{"compound": "the reaction CH2N* → HCN* + H* on Mo(110)", "method": "optB88-vdW//rev-vdW-DF2", "remark": "the same calculation in rev-vdW-DF2 missed its lab check", "reaction barrier measured from the adsorbed reactant [eV]": 0.48}
{"compound": "the reaction Ru(acac)(CO)2* → Ru(CO)2* + acac* on Ru(10-11)", "system": "acac: acetylacetonate", "method": "rev-vdW-DF2", "remark": "this method missed its lab check", "reaction barrier measured from the adsorbed reactant [eV]": 1.24}
{"compound": "RhCl(PF3)2* → RhCl(PF3)* + PF3* on Si-terminated RhSi(011) (MnP-type, b < a < c)", "method": "RPBE//rev-vdW-DF2", "remark": "it probably has a faster way to split", "reaction barrier measured from the adsorbed reactant [eV]": 0.87, "apparent activation barrier, referenced to the gas-phase reactant [eV]": -1.61}
{"compound": "OSiO* dissociation to SiO* + O* at the (211) surface of iridium", "method": "optB88-vdW//rev-vdW-DF2", "remark": "the same calculation in rev-vdW-DF2 missed its lab check", "reaction barrier measured from the adsorbed reactant [eV]": 1.37}
{"compound": "the reaction Rh(CH2CHCH2)3* → Rh(CH2CHCH2)2(CH2CHCH)* + H* on Rh(111) precovered with 12.7 H per nm²", "system": "1.57 nm² cell", "method": "rev-vdW-DF2", "remark": "this method missed its lab check on clean surfaces' barriers", "reaction barrier measured from the adsorbed reactant [eV]": 0.57, "TS energy shift, covered minus clean surface, gas-referenced [eV]": 0.16}
{"compound": "the reaction SiH2I2* → SiHI2* + H* on Si-terminated hexagonal MoSi2(10-11)", "method": "r2SCAN+rVV10//rev-vdW-DF2", "remark": "the same calculation in rev-vdW-DF2 missed its lab check; the saddle is mainly another motion than the bond's breaking; further bonds break past the saddle", "reaction barrier measured from the adsorbed reactant [eV]": 0.21, "apparent activation barrier, referenced to the gas-phase reactant [eV]": -0.42}
{"compound": "C6H6(ad) → cyclo-CCHCHCHCHCH(ad) + H(ad) on cobalt (0001)", "method": "rev-vdW-DF2", "remark": "this method missed its lab check", "reaction barrier measured from the adsorbed reactant [eV]": 1.00, "apparent activation barrier, referenced to the gas-phase reactant [eV]": -0.63}
{"compound": "formation of N(CH3)2* and SiH3* from SiH3N(CH3)2* on (021)-oriented C49-TiSi2 with silicon termination (axis convention a < c < b)", "method": "RPBE//rev-vdW-DF2", "remark": "the surface itself rearranges; the barrier may be too low, as DFT didn't follow the whole path", "reaction barrier measured from the adsorbed reactant [eV]": 0.57, "apparent activation barrier, referenced to the gas-phase reactant [eV]": 0.55}
{"compound": "reaction CH* → C* + H* on Al/Sc-terminated Al3Sc(111) precovered with 13.8 Al per nm²", "system": "lateral cell area: 1.16 nm²", "method": "optB88-vdW//rev-vdW-DF2", "remark": "the same calculation in rev-vdW-DF2 missed its lab check on clean surfaces' barriers", "reaction barrier measured from the adsorbed reactant [eV]": 1.54, "transition-state energy relative to the separately adsorbed products [eV]": 0.86, "TS energy shift, covered minus clean surface, gas-referenced [eV]": -0.56}
{"compound": "the reaction PH2* → PH* + H* on Mo/N-terminated β-Mo2N(001)", "method": "RPBE//rev-vdW-DF2", "remark": "the saddle is mainly another motion than the bond's breaking", "reaction barrier measured from the adsorbed reactant [eV]": 0.10}
{"compound": "the reaction Al(CH3CH(CH2)CH3)(Cp)* → Al(CH3CH(CH2)CH3)* + (Cp)* on Al-terminated Al3Ti(110)", "method": "optB88-vdW//rev-vdW-DF2", "remark": "the same calculation in rev-vdW-DF2 missed its lab check; the saddle has no imaginary mode on a rigid slab", "reaction barrier measured from the adsorbed reactant [eV]": 0.21}